- GaMgNi2 (Pm-3m, No. 221): DFT (PBEsol) B0 123 GPa